First-principles data

Compound	Space group	Case	Method	Remark	Result
added Ta atom in a-Si₂N₂O	-	charge 0, mean over cells	HSE06 on r²SCAN geometries	not checked against measurements; a learned potential made the glass; a lower path may be missing; a saddle is unconfirmed; the guest binds to a flaw of the glass in some cells	barrier to diffuse 10 Å from its lowest-energy site 5.40 eV
ZrSi2	Cmcm	(010) surface, C49 structure, axes c < a < b, 22.3 Å slab, relaxed in the 1×1 cell, a cut that shares one atomic plane's atoms between the two sides, with Si outermost on both sides, for the outermost Si atom	DFT-r2SCAN	-	outward displacement from the ideal bulk position -0.73 Å; in-plane displacement from the bulk position 1.84 Å; Bader effective charge Q -0.42 e; minimum Si-Si distance 2.297 Å
N vacancy near the Si₃N₄/polar-Al₀.₂₅Ga₀.₇₅N interfaces	-	3.9 Å into the Al0.25Ga0.75N from interface 1, the metal face, (0001), of Al0.25Ga0.75N against Si3N4, at a site bonded to 4 Ga	TASK	one site in one model; the same calculation in HSE06 missed its lab check	defect transition level (+3/+1) above E_V of Al₀.₂₅Ga₀.₇₅N 0.11 eV; defect transition level (+1/0) above E_V of Al₀.₂₅Ga₀.₇₅N 2.58 eV; defect transition level (0/-1) above E_V of Al₀.₂₅Ga₀.₇₅N 2.87 eV
dimerized (100) surface of Si₀.₅Ge₀.₅ with (2×1) periodicity and one hydrogen atom adsorbed on each dimer atom	-	Zn atom (in CH3Zn; bonded to C, and to Ge of the surface) of reacted ZnMe2 (split into CH3Zn (on Ge) and CH3 (on Si)), coverage 0.82 per nm²	PBEsol ΔSCF on r²SCAN+rVV10 geometries	not checked against measurements; one random arrangement of the alloy; other products may be lower	core-level Zn 2p3/2 binding-energy shift (relative to Zn bonded to 2 C in gaseous ZnMe2) -1.48 eV
amorphous In-Ga-Zn oxide (In:Ga:Zn = 2:1:1)	-	O atom (bonded to 1 In and 2 Ga; 3.94 Å from the defect) at interstitial H (charge -1; as a hydroxyl; nearest metals Ga at 2.4 Å, In at 2.5 Å, Ga at 2.7 Å, Zn at 2.7 Å and In at 2.7 Å)	DFT-r2SCAN	not checked against measurements; a learned potential made the glass; metals trap two of the electrons, and in HSE06 such forms are almost never as stable as charge +1; includes a lasting rearrangement of the glass; without the cell's charged background, about 0.2 eV higher per unit of positive charge; with the core hole its sign may differ	O 1s binding energy shift in the initial-state approximation, relative to the O mean in the pristine film 0.20 eV; initial-state oxygen 1s core-electron binding energy minus that of the same atom without the defect 0.44 eV
outward F diffusion step at the RuAl(110) surface terminated by Al and Ru	-	the most weakly bound atom of an adsorbed layer of 5.3 F atoms/nm² (4 per cell), with the others left on the surface, from its most stable site up to 2.15 Å deep to that on the surface	r²SCAN+rVV10 + harmonic transition-state theory on rescaled rev-vdW-DF2 geometries and vibrations	not checked against measurements; the slab may have a lower magnetic state; almost no barrier, so only a formal rate	log₁₀ k (T = 200 °C, k in s⁻¹) 13.0; log₁₀ k (T = 300 °C, k in s⁻¹) 13.1; log₁₀ k (T = 400 °C, k in s⁻¹) 13.1
entrance-channel complex for gas-phase formation of W(SiHCl₂)Cl₄ from WCl₅ and SiHCl by insertion	-	doublet	r²SCAN-D4//ωB97X-D3(BJ)	not checked against measurements; strong spin-orbit coupling is left out	H_rel (298 K, separated reactants as zero) -118.0 kJ mol⁻¹
corundum (aluminum(III) oxide)	-	Y_{Al}-Zn_{Al} complex, charge -1	DFT-r2SCAN	such values missed their lab check	initial-state O 1s BE shift vs. pristine bulk (one atom, 3.0 Å from defect center) -1.11 eV; initial-state O 1s BE shift vs. pristine bulk (one atom, 3.1 Å from defect center) -0.76 eV; initial-state O 1s BE shift vs. pristine bulk (one atom, 3.2 Å from defect center) -0.59 eV; initial-state O 1s BE shift vs. pristine bulk (one atom, 3.4 Å from defect center) -0.59 eV